First-principles data

1. SnHg4Se4Te in R3m: r²SCAN+rVV10 (remark: doubtful) DOS within ~0.2 eV of EF 0.238 states/eV per atom